- Mg diffusion along the Σ17 (410)[001] symmetric tilt grain boundary in fcc Cu: RPBE (remark: the same calculation in r2SCAN missed its lab check) energy of the segregated solute minus that at its most stable site in bulk Cu -0.85 eV